Simulation summary

Formula; Case; Method; Remark; Result
Si(100)-(2×1), with one Cl on each dimer atom; one impact of a neutral 15 eV Ar atom, incident along the normal, aimed at a point 0.1 Å from the middle of the widest gap between the top atoms, on a line that passes 1.90 Å from Si 1.2 Å below the top and 0.15 Å from Si 2.5 Å below the top, slab at 0 K, depths below the host's highest atom, negative above it; r²SCAN molecular dynamics; "the total energy wasn't well conserved; one trajectory, not a mean"; "kinetic energy of the projectile (at 1.3 fs) 15.03 eV; kinetic energy of the projectile (at 8.9 fs) 15.00 eV; kinetic energy of the projectile (at 16.6 fs) 14.70 eV; kinetic energy of the projectile (at 24.4 fs) 14.01 eV; kinetic energy of the projectile (at 32.3 fs) 13.49 eV; kinetic energy of the projectile (at 40.4 fs) 13.68 eV"
bare W(100); one impact of a neutral 8 eV He atom, incident along the normal, on a line that passes 1.27 Å from W at the top and 1.01 Å from W 1.5 Å below the top, slab at 0 K, depths below the host's highest atom, negative above it; r²SCAN molecular dynamics; one trajectory, not a mean; "kinetic energy of the projectile (at 0.7 fs) 7.96 eV; kinetic energy of the projectile (at 4 fs) 7.84 eV; kinetic energy of the projectile (at 7.4 fs) 7.55 eV; kinetic energy of the projectile (at 10.8 fs) 6.77 eV; kinetic energy of the projectile (at 14.7 fs) 4.08 eV; kinetic energy of the projectile (at 15.6 fs) 3.59 eV"
clean Pt(111) surface; one impact of a neutral 6.8 eV Xe atom, incident axis tilted 45° from the surface normal, two top-layer Pt atoms 1.09 and 1.00 Å off axis, slab T = 0 K, depth from the top host atom (+ below, − above); r²SCAN molecular dynamics; one trajectory, not a mean; "kinetic energy of the projectile (at 118.5 fs) 2.99 eV; kinetic energy of the projectile (at 142 fs) 3.03 eV; kinetic energy of the projectile (at 200 fs) 3.67 eV; kinetic energy of the projectile (at 227.9 fs) 3.72 eV; kinetic energy of the projectile (at 255.7 fs) 3.71 eV; kinetic energy of the projectile (at 311.6 fs) 3.64 eV"